Calculated properties

compound & space group & functional & remark & ΔE_mix vs. P63/mmc BN and P63/mmc BP [meV atom⁻¹] \\
\hline
B6P5N & P-62m & DFT (r2SCAN) & doubtful: it includes the strain energy of another functional's geometry & 158.0 \\